Calculated properties

According to r2SCAN, ST12 Ge has a Fröhlich polaron constant α of conduction electrons of 0.007, an electron polaron binding energy of 0.12 meV, an electron-polaron mass m_pol of 0.10 m_e, a Fröhlich coupling constant α for holes of 0.012, a h⁺ polaron binding energy of 0.22 meV and an effective mass of the hole polaron of 0.22 m_e.
At the r2SCAN level, CaLaNS (R3m) shows a Fröhlich polaron constant α of conduction electrons of 1.57, an electron polaron binding energy of 85 meV, an electron-polaron mass m_pol of 0.89 m_e and an effective LO phonon energy ħω_LO of 53 meV.
According to r2SCAN, Mg3BN3 (P4/mmm) has a Fröhlich polaron constant α of conduction electrons of 1.14, an electron polaron binding energy of 78 meV, an electron-polaron mass m_pol of 0.39 m_e and an effective LO phonon energy ħω_LO of 68 meV.
At the r2SCAN level, Ga2Se2S (Cc) shows a Fröhlich polaron constant α of conduction electrons of 0.644, an electron polaron binding energy of 18 meV, an electron-polaron mass m_pol of 0.24 m_e, a Fröhlich coupling constant α for holes of 1.40, a h⁺ polaron binding energy of 41 meV and an effective mass of the hole polaron of 1.5 m_e.